DFT results

formula & case & functional & GeCl$_2$ center-of-mass kinetic energy along the surface normal at 386.46 fs [eV] & GeCl$_2$ center-of-mass kinetic energy along the surface normal at 493.64 fs [eV] & GeCl$_2$ center-of-mass kinetic energy along the surface normal at 605.27 fs [eV] \\
\hline
surface formed when 12.5 Cl atoms per nm² are added to clean Ge(100) with p(2×2) dimer buckling & recoil ejection of GeCl2 from the surface, 3.313 eV of recoil energy imparted along the outward normal to the entire GeCl$_2$ moiety, attached via 2 Ge–Ge bonds with its Ge lying 1.46 Å beneath the topmost atom, 1.28 nm² simulation cell, 0 K, single run & r2SCAN molecular dynamics & 0.19 & 0.15 & 0.14 \\